Computed values

At the DFT-PBEsol level, Al substituting for Zn (site 1 of 2) in HZn2PO5 (space group P-1) (1 in 8) shows a lattice constant a of 5.480 Å, a lattice constant b of 5.686 Å, a lattice constant c of 6.630 Å, a mean distance from the doped site to its 5 nearest neighbours of 1.881 Å and a change in volume per atom of 1.423 %. According to DFT-PBEsol, Cu2Ni (space group Immm, orthorhombic) has a lattice constant a of 2.483 Å, a lattice constant b of 3.524 Å, a lattice constant c of 7.467 Å, a density of 9.445 g/cm³, a mean distance to the nearest neighbour of 2.476 Å and a shortest distance between two atoms of 2.472 Å.